Simulation summary

* magnesium yttrium sulfide (MgY₈S₄) (I4/m, tetragonal): LDA calculated band gap 0.00 eV
* cesium thallium chloride (Cs₂TlCl₅) (I4mm, tetragonal), (100) face, 7.7 Å thick layer: LDA calculated band gap 2.57 eV